Calculated properties

GGA-PBEsol predicts that the TiNiAl2(001) surface (space group Cmcm, orthorhombic) (thickness t = 12.5 Å) has a work function Φ of 4.1 eV.